Formula & Space group & System & Functional & Result \\
\hline
AgInSe0.5S1.5 & I-42d & random alloy & r2SCAN+rVV10 & mixing energy per atom (ΔE_mix) 1.8 meV atom⁻¹; interaction parameter Ω 0.020 eV per shared site; theoretical density 5.15 g/cm3; relative volume deviation from Vegard's law -0.2 % \\
CuAlTe0.75S1.25 & I-42d & random alloy & r2SCAN+rVV10 & mixing energy per atom (ΔE_mix) 58.0 meV atom⁻¹; interaction parameter Ω 0.495 eV per shared site; theoretical density 4.43 g/cm3; relative volume deviation from Vegard's law -0.2 % \\
MgxAg1−xTe (x = 0.875) & P63mc & randomly substituted solid solution & r2SCAN+rVV10 & mixing energy per atom (ΔE_mix) 32.3 meV atom⁻¹; interaction parameter Ω 0.591 eV per shared site; net magnetic spin moment μ_spin 0.01 μ_B/atom; theoretical density 4.07 g/cm3; relative volume deviation from Vegard's law 0.7 % \\
CaxSr1−xMoO4 (x = 0.35) & I41/a & randomly substituted solid solution & DFT (r2SCAN) & mixing energy per atom (ΔE_mix) 5.3 meV atom⁻¹; interaction parameter Ω 0.140 eV per shared site; theoretical density 4.55 g/cm3; relative volume deviation from Vegard's law 0.1 % \\